{"formula": "V2O3", "sg": "R-3", "xc": "GGA-PBEsol", "total magnetic moment per atom [Bohr magnetons per atom]": 0.19}
{"formula": "Pd2In3", "sg": "P-3m1", "case": "vanadium on the In site (6-fold site), site fraction 1/18", "xc": "r²SCAN", "mean density of states in a window of roughly ±0.4 eV centred on E_F [states/eV per atom]": 0.325, "spin polarization near the Fermi level [%]": 17.08, "net spin magnetization integrated over the cell [μB]": 2.909, "largest on-site spin moment [μB]": 2.616}
{"formula": "Cd2SPo", "sg": "I-42d", "case": "(110) surface, 6.7 Å film", "xc": "GGA-PBEsol", "calculated band gap [eV]": 1.22}
{"formula": "InGa5Sb6", "sg": "P2", "case": "P on the Sb site (P_Sb) (next to 3 Ga and 1 In), site fraction 1/12", "xc": "r2SCAN+D3(BJ)", "substitution energy E_sub [eV]": -0.20}
{"formula": "La2CrAl3", "sg": "P63/mmc", "case": "Mn substituting for Cr, 1 in 6", "xc": "SevenNet-l3i5 (machine-learned potential)", "substitution energy E_sub [eV]": -0.34}
{"formula": "ordered Mg0.2Hg0.8S0.2Te0.8 (1 0 0)", "sg": "Imm2", "case": "film thickness 9.1 Å", "xc": "mBEEF", "remark": "doubtful: it includes the strain energy of another functional's geometry", "specific surface energy [J m⁻²]": 0.18}
{"formula": "ordered Hf0.2Ti0.8N (1 1 0)", "sg": "I4/mmm", "case": "film thickness 8.6 Å", "xc": "TM", "remark": "doubtful: it includes the strain energy of another functional's geometry", "specific surface energy [J m⁻²]": 1.68}
{"formula": "Mg2ScTaO6", "sg": "R3", "case": "neutral missing Sc atom (v_Sc), 40-atom supercell, referenced to the pure elements", "xc": "GGA-PBEsol", "defect formation energy [eV]": 13.57}